Computed values

crystal	case	functional	remark	result
isolated Mn adatom on W(110) under 1.5% biaxial tensile strain	-	DFT (PBEsol)	not checked against measurements	hopping diffusion barrier E_hop along the lowest-barrier direction 0.413 eV
Sn_Zr substitutional defect in amorphous Zr₄₁Si₁₁N₄₈	averaged over sites	RPBE on r2SCAN geometries	not checked against measurements; a learned potential made the glass	substitution energy relative to bulk Sn and bulk Zr 4.15 eV
bare AlN(101̄0) surface	ordered monolayer of the carboxylic acid C7H6O2 (R-COOH → RCOO* + H*, R = phenyl, H* on a surface anion)	r2SCAN+rVV10 on rev-vdW-DF2 geometries	not checked against measurements; a small difference, which magnifies errors	grafting energy per additional molecule between grafting densities of 2.59 and 3.24 nm⁻² (negative = favourable) -5.3 eV; grafting energy per additional molecule between grafting densities of 3.24 and 4.32 nm⁻² (negative = favourable) -2.9 eV
amorphous InGaZnO_x (In/Ga/Zn molar ratio 2/3/1)	Ga atom (bonded to 4 O; to 5 O without the defect; 2.45 Å from the defect) at an O vacancy holding one H (charge +1; as H on metal; the missing O was bonded to 1 In, 1 Ga and 1 Zn; nearest metals In at 1.7 Å, Zn at 2.1 Å, Ga at 2.4 Å, In at 3.2 Å and In at 3.4 Å)	HSE06 on r2SCAN geometries	such values missed their lab check; a learned potential made the glass; includes a lasting rearrangement of the glass	⁷¹Ga quadrupolar coupling constant C_Q 14.1 MHz
NH₂/NH-terminated β-Si₃N₄(0001) (6.0 NH₂ nm⁻², 6.0 NH nm⁻²)	loss peak (mostly the antisymmetric N-H stretch of weakly hydrogen-bonded NH2 bonded to Si) in the infrared difference spectrum (after less before, reacting groups only, field normal to the surface, 20 cm-1 line width) of the step N-H* + RuCp2 → N-Ru(C5H5)* + CpH, computational cell 1.5 nm² in area	r2SCAN+rVV10	not checked against measurements; the product may have lower forms	infrared (IR) absorption intensity lost per simulation cell, as for one line of the same height 4.2 km/mol
In-Ga-O in the amorphous phase (In:Ga at. ratio 1:5)	O atom (bonded to 3 Ga; 2.65 Å from the defect) at interstitial H (charge -1; as H on metal; nearest metals Ga at 1.6 Å, Ga at 2.1 Å, In at 2.9 Å, Ga at 3.0 Å and Ga at 3.0 Å)	LAK on r2SCAN geometries	such values missed their lab check; a learned potential made the glass; usually not the lowest form at this charge	¹⁷O NMR quadrupolar coupling parameter C_Q 4.88 MHz
amorphous In-Ga oxide (In:Ga = 3:1)	O atom (bonded to 2 In and 1 Ga; 3.23 Å from the defect) at an O vacancy holding one H (charge -1; as H on metal; the missing O was bonded to 2 In and 2 Ga; nearest metals Ga at 1.8 Å, In at 2.3 Å, In at 2.6 Å, Ga at 3.4 Å and Ga at 3.5 Å)	DFT (r2SCAN)	not checked against measurements; a learned potential made the glass; the structure isn't a minimum in HSE06; it may ionize in a larger cell; metals trap two of the electrons, and in HSE06 such forms are almost never as stable as charge +1; includes a lasting rearrangement of the glass; without the cell's charged background, about 0.2 eV higher per unit of positive charge; with the core hole its sign may differ	O 1s binding energy shift in the initial-state approximation, relative to the O mean in the pristine film 0.09 eV; initial-state ΔBE(O 1s) vs. the same atom without the defect 0.23 eV
one Cs atom on a free-standing GaS monolayer missing one S atom from its upper face	TS for passing through the sheet	r2SCAN+rVV10	-	distortion energy of the sheet 5.10 eV